Compound & Space group & Case & Method & Remark & Result \\
\hline
V$_{2}$CoMg$_{2}$O$_{8}$ & Cmce & - & r2SCAN+U & - & electron mass (along a) 3.6 m_e; electron mass (along c) 5.1 m_e; electron mass (along b) 19 m_e \\
SnPd$_{2}$Dy & Fm$\bar{3}$m & - & r2SCAN & - & plasma frequency 4.61 eV; rms Fermi velocity 5.83 ×10⁵ m/s; resistivity times mean free path 14.3 ×10⁻¹⁶ Ω m² \\
Cu$_{4}$Mg$_{7}$La$_{3}$ & C2/m & - & r2SCAN & - & reflectance (450 nm) 58 %; reflectance (550 nm) 66 %; reflectance (633 nm) 67 %; reflectance (650 nm) 68 % \\
ZrMoMn & Imma & - & r2SCAN & metallic, and in good metals electrons carry most of the heat & bulk over shear modulus 2.28; longitudinal sound speed 5.46 km/s; transverse sound speed 2.87 km/s; mean sound speed 3.21 km/s; Debye temperature 372 K; minimum lattice thermal conductivity 0.95 W/(m K) \\
La2Pt7Ga12 & P-6 & - & r2SCAN & - & volume 17.4 Å³ per atom \\
LiPaTiO5 & C2/c & - & r2SCAN & - & energy above hull 106 meV/atom; cohesive energy 6.65 eV/atom; density 5.23 g/cm³; formation energy with spin-orbit coupling -3.307 eV/atom \\
La$_{6}$Sb$_{5}$Te & C2/m & 121Sb Mössbauer resonance & r2SCAN+rVV10 & - & mean isomer shift against InSb 1.11 mm/s \\
MnLiNa$_{2}$As$_{2}$ & Ibam & - & r2SCAN & - & nearest neighbours (Mn–As) 2.51 Å; nearest neighbours (Li–As) 2.64 Å; nearest neighbours (Na–As) 3.02 Å \\
Ca$_{2}$SrSbO$_{6}$ & R$\bar{3}$ & - & r2SCAN & - & magnetic moment 0.10 μB per atom \\
PdTiP & Pnma & - & r2SCAN & - & site moments (Ti) 0.58 μB; site moments (Pd) 0.08 μB \\
Mg$_{2}$AcEu & P4/mmm & - & r2SCAN & - & states at Fermi level with spin-orbit coupling 0.73 per eV per atom \\
Al$_{3}$AgBa$_{2}$ & Cm & - & r2SCAN & - & elastic constant (C11) 54.5 GPa; elastic constant (C12) 32.5 GPa; elastic constant (C13) 22.4 GPa; elastic constant (C22) 72.1 GPa; elastic constant (C23) 12.1 GPa; elastic constant (C33) 48.7 GPa \\
CuAcSb$_{2}$ & P4/nmm & - & r2SCAN+rVV10 & - & interband ε2 (3 eV) 19; interband ε2 (5 eV) 8.6 \\
RuCr$_{3}$Nb$_{4}$ & Pmmm & - & r2SCAN & - & volume 15.1 Å³ per atom \\
ScBi$_{2}$K$_{3}$S$_{6}$ & C2/m & - & r2SCAN shifted to the HSE06 gap+SOC & - & refractive index at 589 nm (perpendicular to the ab plane) 2.71; refractive index at 589 nm (along a) 3.38; refractive index at 589 nm (along b) 3.38 \\
CaPb2Sn3Te6 & C2/m & - & r2SCAN+rVV10 & - & formation energy -0.60 eV per atom \\
NbV5Sb2 & P-4m2 & - & r2SCAN & - & absorption of a small sphere in water (400 to 700 nm) 11 μm²/μm³; absorption of a small sphere in water (700 to 1350 nm) 3.2 μm²/μm³ \\
PtIrNi$_{2}$ & R$\bar{3}$m & - & r2SCAN & - & field gradient Vzz (Ni) -1.54 ×10²¹ V/m²; field gradient's asymmetry (Ni) 0.00; quadrupole coupling size (Ni) 6.02 MHz; highest NQR line (Ni) 3.01 MHz \\
Ti$_{2}$Ba$_{3}$O$_{7}$ & Fmm2 & - & r2SCAN shifted to the HSE06 gap & - & refractive index at long wavelengths 2.14; electronic permittivity 4.58; refractive index at 589 nm 2.21; birefringence at long wavelengths 0.067; birefringence at 589 nm 0.079; Abbe number 24 \\
C$_{2}$H$_{8}$N$_{4}$O$_{6}$Zn & P$\bar{1}$ & - & r2SCAN+rVV10 & - & mean Bader charge (Zn) 1.42 e; mean Bader charge (C) 1.41 e; mean Bader charge (O) -1.26 e; mean Bader charge (N) -0.44 e; mean Bader charge (H) 0.64 e \\
In$_{4}$Ba$_{3}$Ge$_{2}$ & C2/m & - & r2SCAN & - & unscreened plasma energy of free electrons 2.24 eV; least unscreened plasma energy over polarisations 1.99 eV; lowest plasmon 10.40 eV; sunlight absorbed by an opaque piece 55 %; daylight through a 10 nm film 29 %; width of hyperbolic range 0.00 eV \\
K$_{2}$VO$_{6}$P & P2$_{1}$/c & - & r2SCAN shifted to the HSE06 gap & - & refractive index at long wavelengths 1.67; electronic permittivity 2.78; refractive index at 589 nm 1.69; birefringence at long wavelengths 0.054; birefringence at 589 nm 0.060; Abbe number 35 \\
BaPd & Pnma & - & r2SCAN & - & states at the Fermi level per eV per atom of its element (Ba 5d) 0.15; states at the Fermi level per eV per atom of its element (Pd 4d) 0.056 \\
HfMoCu & P4/nmm & - & r2SCAN & - & quadrupole coupling size (Mo) 0.923 MHz; highest NQR line (Mo) 0.277 MHz; field gradient Vzz (Cu) 0.28 ×10²¹ V/m²; field gradient's asymmetry (Cu) 0.00; quadrupole coupling size (Cu) 1.47 MHz; highest NQR line (Cu) 0.736 MHz \\